| compound | symmetry | system | functional | γ_avg [J/m²] | tensile surface stress averaged over both faces and all in-plane directions [N/m] |
|---|---|---|---|---|---|
| cubic YPt₂ | Fd3̄m, No. 227 | (111) facet, top layer a half-occupied layer of Y, then Pt and, on the other side, top layer a half-occupied layer of Y, then 3 Pt | r2SCAN | 1.64 | 0.4 |
| cubic DyCu₄Au | F4̄3m, No. 216 | (100) facet, top layer Dy, then 2 Cu and, on the other side, top layer 2 Cu, then Au | r2SCAN | 1.65 | 1.7 |
| cubic PuB₆ | Pm3̄m, No. 221 | (100) facet, top layer Pu, then B and, on the other side, top layer B, then 4 B | r2SCAN | 2.75 | -1.1 |
| trigonal HgGeTe | P3m1, No. 156 | (101̄0) facet, top layer a half-occupied layer of Ge, then Te and, on the other side, top layer a half-occupied layer of Ge, then Hg | r²SCAN+rVV10 | 0.44 | 0.1 |
| LuNi2Si2 | I4/mmm | (101) surface, ending in Ni over Si and, on the other side, ending in Lu over Ni | r2SCAN | 2.05 | 0.6 |
| tetragonal Ti₃Mn₂In | P4/mmm, No. 123 | (001) facet, top layer Ti, then Mn and, on the other side, top layer In, then Ti | r2SCAN | 1.50 | 2.8 |
| tetragonal PdCrTeO₆ | P4₂nm, No. 102 | (100) facet, top layer 3 O, then PdCrTe | r2SCAN | 1.12 | 2.1 |
| NdMgGa | P-62m | (11-21) surface, ending in 2 Ga over 2 Nd and, on the other side, ending in MgGa over Nd | r2SCAN | 1.09 | 0.8 |
| orthorhombic FeCo₆Al₅ | Cmmm, No. 65 | (001) facet, top layer 3 Al, then 3 Co and, on the other side, top layer 3 Co, then FeAl₂ | r2SCAN | 2.62 | 2.8 |
| orthorhombic Mn₅Ga₂B₂ | Cmce, No. 64 | (110) facet, top layer Mn, then Mn and B and, on the other side, top layer Mn, then B | r2SCAN | 1.93 | 2.0 |
| BaOsO3 | Pm-3m | (100) surface, ending in OsO2 over BaO and, on the other side, ending in BaO over OsO2 | r2SCAN | 1.28 | 8.8 |
| triclinic Cu₂InAlSe₃S | P1, No. 1 | (100) facet, top layer Cu, then Se and, on the other side, top layer Se, then In, Se and Al | r2SCAN | 0.44 | 0.2 |